DFT results

With DFT-r2SCAN, we obtain for tetragonal trinickel silicide (I4/mmm, no. 139) a number of 3d electrons per nickel atom in filled states of 8.9, a normalized first moment of the occupied Ni 3d projected density of states about EF of -2.24 eV, a number of 3p electrons per silicon atom in filled states of 3.1 and a normalized first moment of the occupied Si 3p projected density of states about EF of -5.08 eV.
Calculations on TaMo2Cr (F-43m) with DFT-r2SCAN yield a number of 5d electrons per tantalum atom in filled states of 3.9, a normalized first moment of the occupied Ta 5d projected density of states about EF of -2.38 eV, a number of 4d electrons per molybdenum atom in filled states of 5.2, a normalized first moment of the occupied Mo 4d projected density of states about EF of -2.57 eV, a number of 3d electrons per chromium atom in filled states of 5.1 and a normalized first moment of the occupied Cr 3d projected density of states about EF of -1.65 eV.
With DFT-r2SCAN, we obtain for cubic Co10GeB3 (Fm-3m, no. 225) a magnetic moment of 0.84 μB per atom.
Calculations on Pa3NpN7 (Cmcm) with DFT-r2SCAN yield an E_form of -1.82 eV/atom.
With DFT-HSE06, we obtain for cubic Cs2LiAmBr6 (Fm-3m, no. 225) a computed band-gap energy of 2.44 eV.
Calculations on PdSbTe4 (P2/m) with r2SCAN+rVV10 yield an imaginary dielectric function ε2 (interband only) at 3 eV of 8.2 and an imaginary dielectric function ε2 (interband only) at 5 eV of 3.3.
With DFT-r2SCAN, we obtain for ThMn2Ge2 (I4/mmm) a nearest-neighbour Mn–Ge distance of 2.53 angstrom and a nearest-neighbour Th–Ge distance of 3.19 angstrom.
Calculations on cubic Y6Al2CO (Fm-3m, no. 225) with DFT-r2SCAN yield an avg. Bader vol. (Y) of 17.7 Å³, an avg. Bader vol. (Al) of 41.6 Å³, an avg. Bader vol. (C) of 18.3 Å³ and an avg. Bader vol. (O) of 13.3 Å³.